DFT results

Compound	Space group	Theory	Remark	Formation energy per atom [eV atom⁻¹]
Sr4SnP	P4/mmm, #123	SevenNet-0 (machine-learned potential)	-	-0.8
Ni2Si3	P-4c2, #116	PBEsol	-	-0.3
BaCaCu2Si2	P-3m1, #164	vdW-DF3-opt1	doubtful: it includes the strain energy of another functional's geometry	-0.4
LaYMg2Cd4	P4/mmm	SevenNet-0 (machine-learned potential)	-	-0.3